First-principles data

Calculations on rhombohedral LiN₃ (R3̄m, rhombohedral) with hybrid DFT (HSE06) yield a calculated minimum direct energy gap of 5.681 eV. With r2SCAN+D4, we obtain for rhombohedral CaB₂SiO₆ (R3̄, rhombohedral) (remark: doubtful: it includes the strain energy of another functional's geometry) a formation energy from the elements of -2.97 eV per atom. With SevenNet-l3i5 (machine-learned potential), we obtain for hexagonal Nb₂CoNi₃ (P6₃/mmc, hexagonal) an elastic constant C44 of 54.88 GPa, a Poisson's ratio from the Hill-averaged bulk and shear moduli of 0.368, a polycrystalline P-wave velocity of 6.019 km s⁻¹, a transverse elastic wave velocity in the polycrystal of 2.747 km s⁻¹ and an elastic Debye temperature θD of 392.9 K. With DFT (r2SCAN), we obtain for trigonal BaLaPd₂Ga₂ (P3̄m1, trigonal) a DOS within ~0.4 eV of EF of 0.792 states/eV per atom. Calculations on monoclinic SrSbO₂Cl (P2₁/m, monoclinic) with SevenNet-0 (machine-learned potential) yield a Voigt–Reuss–Hill shear modulus of 15.43 GPa, a VRH-averaged elastic modulus E of 40.12 GPa, a Poisson's ratio from the Hill-averaged bulk and shear moduli of 0.300, a polycrystalline P-wave velocity of 3.606 km s⁻¹, a transverse elastic wave velocity in the polycrystal of 1.927 km s⁻¹ and an elastic Debye temperature θD of 228.3 K. Calculations on the (112̄0) surface of trigonal CsTiO₆I (P312, trigonal) (10.4 Å film) with hybrid DFT (HSE06) yield a CBM depth below vacuum of 4.60 eV. With vdW-DF3-opt1, we obtain for cubic Ni₆In₂N (Fm3̄m, cubic) a DOS within ~0.4 eV of EF of 0.617 states/eV per atom. With rVV10, we obtain for Cd substituting for Ga in GaS (R-3m) (1 in 14) a substitutional energy of 1.05 eV. Calculations on the Pb_Al defect in tetragonal GaAl₂P₂As (I4̄m2, tetragonal) (5.56% Pb) with hybrid DFT (HSE06) yield a calculated energy separation between the highest filled and lowest empty states of 0.000 eV. With HISS, we obtain for the Ga_Ge defect in hexagonal Hf₂GeSb (P6₃/mmc, hexagonal) (1 in 8) a DOS within ~0.4 eV of EF of 0.364 states/eV per atom. With DFT (PBEsol), we obtain for the Cu_Cd defect (site 1 of 3) in triclinic Cd₃HgZnS₅ (P1, triclinic) (1 in 9) a substitutional energy of 1.32 eV. With DFT (r2SCAN), we obtain for Cl substituting for O (next to 1 Hf and 2 Sn) in HfSn2GeO8 (P-4m2) (1 in 16) an a of 3.937 angstrom, a c-axis lattice parameter of 10.50 angstrom, a ⟨d⟩ from the doped site to its 3 NNs of 2.556 angstrom and a change in average atomic volume of 4.530 %. With hybrid DFT (HSE06), we obtain for the Ga_Al defect (site 3 of 4) in triclinic Ti₃Al₇ (P1̄, triclinic) (1 in 21) a substitutional energy of -0.02 eV. Calculations on hexagonal TaRu₅ (P6̄2m, hexagonal) with DFT (PBEsol) yield a DOS within ~0.2 eV of EF of 1.032 states/eV per atom. With DFT (PBEsol), we obtain for the (101̄0) surface of hexagonal HfRhGe (P6̄2m, hexagonal) (22.7 Å film) a surface energy σ of 2.48 J/m2. Calculations on triclinic Ca₅Au₂ (P1̄, triclinic) with DFT (r2SCAN) yield a DOS within ~0.4 eV of EF of 0.777 states/eV per atom. With HSEsol, we obtain for a (10-10) film of MgSc3In2 (about 9 Å thick ({211} on the underlying cubic axes), with Ga for the outermost In) a vacuum work function of 3.64 eV. Calculations on a (100)-oriented film of RbCaSb (about 11 Å thick, with Sr for the outermost Ca) with vdW-DF3-opt2 yield a valence band maximum below the vacuum level of 3.16 eV. With DD-RSH-CAM, we obtain for orthorhombic Na₂PdSe₂ (Cmc2₁, orthorhombic) a calculated maximum bandgap in the neighbourhood of the Fermi energy of 1.981 eV and a calculated energy separation between the highest filled and lowest empty states of 1.981 eV. With DFT (r2SCAN), we obtain for the V_As[0] defect (site 2 of 3) in trigonal In₈P₅As₃ (P3m1, trigonal) (48-atom cell) (remark: doubtful) a cell spin magnetic moment of 0.333 μ_B and a maximum site-projected spin moment of 0.034 μ_B. With PET-OMat-S (machine-learned potential), we obtain for Lu substituting for Y in Ba2YB2O6Cl (P21/m) (1 in 4) a substitutional energy of -0.13 eV. Calculations on the V_F[0] defect (site 3 of 3) in monoclinic CuZnF₅ (C2/c, monoclinic) (28-atom cell) with HSE12 (remark: not the ground state) yield a calculated energy separation between the highest filled and lowest empty states of 1.397 eV, a cell spin magnetic moment of 7 μ_B and a maximum site-projected spin moment of 1.356 μ_B. Calculations on the (100) surface of orthorhombic NbWMo₂ (Immm, orthorhombic) (6.3 Å film) with DFT (PBEsol) yield a vacuum work function of 4.12 eV. With WC, we obtain for the (110) surface of Y2TeSe (P4mm) (11.6 Å film) (remark: doubtful: it includes the strain energy of another functional's geometry) a surface energy σ of 0.47 J/m2. Calculations on tetragonal Hf₃S (I4̄, tetragonal) with hybrid DFT (HSE06) yield a calculated VBM–CBM gap of 0.00 eV. With r2SCAN+rVV10, we obtain for Cl substituting for Se (site 1 of 2) in Nb2MoSe2Te4 (P3m1) (1 in 8) (remark: doubtful: the cells may differ in a second way, such as a distortion that only some of them made, so their differences needn't come from the stated change) a DOS within ~0.4 eV of EF of 0.663 states/eV per atom. Calculations on Fe substituting for Mn in Sc2MnS4 (C2/m) (1 in 4) with PET-OMat-S (machine-learned potential) yield a substitutional energy of 0.99 eV. With DFT (PBEsol), we obtain for Y4SeS7 (P1) a total (electronic + ionic) dielectric constant of 12.3. With DFT (r2SCAN), we obtain for the Ni_As[0] defect in triclinic NiBiAsO₅ (P1̄, triclinic) (32-atom cell, from the pure elements) an energy of formation of 4.29 eV. With r2SCAN+D3(BJ), we obtain for Be substituting for Si in BaSi2 (P4332) (12.5% Be) (remark: doubtful) a cell spin magnetic moment of 0.156 μ_B and a maximum site-projected spin moment of 0.053 μ_B. Calculations on Ag3ZrSe4 (Fmm2) with DFT (r2SCAN) yield an average volume per atom of 27.4 Å^3/atom. Calculations on the Cd_Au defect (site 1 of 3) in orthorhombic Sr₂MgAu₄In₃ (C222, orthorhombic) (1 in 12) with SevenNet-l3i5 (machine-learned potential) yield a substitutional energy of 0.48 eV.